Calculated properties

Compound	Symmetry	System	Functional	Remark	WF [eV]	expt.
Sr3PdSn3Bi2	-	(10-10) surface slab, about 14 Å thick (on the ordered crystal's own axes)	r2SCAN	doubtful	2.93	-
Fr2WOCl5	I4mm	(100) surface, 3.6 Å film	HISS	-	4.70	-
(110)-oriented RhAl8 surface	I4/mmm, No. 139	11.9 Å film	HSEsol	-	4.70	-
(11-20)-oriented TiCoAl2 surface	R-3m, No. 166	8.3 Å film	PBEsol	-	3.81	-
Zr2MoGe2	P4/mbm	(100) surface, 10.2 Å film	vdW-DF3-opt2	-	4.20	-
(0001)-oriented gallium phosphide surface	R-3m, No. 166	19.1 Å film	WC	-	4.65	GaP (F-43m): work function 4.7 eV
(111)-oriented HoIn3 surface	Pm-3m, No. 221	5.3 Å film	r2SCAN	-	3.52	-
Mg2Si	Pnma	(001) surface, 8.0 Å film	HSE06	-	3.45	-
ZnPS3	-	Ag on the Zn site (Ag_Zn) in a sheet, 1 in 6	HSE06	-	6.26	-
(100)-oriented Ta3NbV surface	C2/m, No. 12	13.2 Å film	r²SCAN+SOC	-	3.68	-
NiAuSnSb	-	(11-20) surface slab, about 10 Å thick (on the ordered crystal's own axes), with In for the outermost Sn	HSE06	-	4.57	-
Li2CdSb	-	(110) surface slab, about 7 Å thick, with Mg for the outermost Cd	r2SCAN	-	3.75	-
(11-20)-oriented Sc4GaGeC2 surface	P-6m2, No. 187	4.9 Å film	r2SCAN	doubtful	3.18	-
(10-10)-oriented RhCu5 surface	R32, No. 155	5.1 Å film	r2SCAN	-	4.48	-
HfTaSe	P4/nmm	sheet, 2 layers	vdW-DF3-opt2	-	4.25	-
Rh5Al	Cmmm	(100) surface, 11.3 Å film	HSE06	-	4.89	-